Q: What does ωB97X-D3(BJ) give for gaseous ReOCl⁺ (quartet, cation of: chlorooxorhenium)?
A: The distance between Re and O is 1.646 Å, the distance between Re and Cl is 2.167 Å and the angle Cl-Re-O is 131 deg.

Q: What does ωB97X-D3(BJ) give for gaseous ReO2Cl2⁺ (singlet, cation of: dichlorodioxorhenium)?
A: The Re(center)–O(ligand) distance is 1.653 Å, the Re(center)–Cl(ligand) distance is 2.164 Å, the Cl–Re–Cl valence angle is 113 deg, the angle Cl-Re-O is 109 deg and the O–Re–O valence angle is 107 deg.

Task: estimate the ωB97X-D3(BJ) result for gaseous Re(OH)⁻ (sextet, anion of: hydroxorhenium).
Answer: distance between Re and O 2.047 Å

Task: estimate the ωB97X-D3(BJ) result for gaseous Re(O)H⁻ (quartet, anion of: hydridooxorhenium).
Answer: distance between Re and O 1.730 Å, distance between Re and H 1.712 Å and angle H-Re-O 123 deg